Calculated properties

rearranged amorphous InGaZnO4 with OH, recoil ejection of OH from the surface, 5.342 eV center-of-mass recoil of OH along the outward normal, with its O atom 0.61 Å below the highest atom and 2 O-Zn bonds to the substrate, cell area 1.16 nm², T = 0 K, one trajectory by r²SCAN molecular dynamics (remark: a learned potential made the glass) → highest force resisting detachment of OH from the surface 2.93 eV/Å, distance risen by the OH when the restoring force peaks 0.71 Å, emission angle θ with respect to the surface normal as the OH comes clear 13 deg, E_∥ of OH as it clears the surface 0.02 eV, rotational and vibrational kinetic energy of OH on leaving the surface 0.02 eV, slab kinetic energy at the moment of OH escape 0.16 eV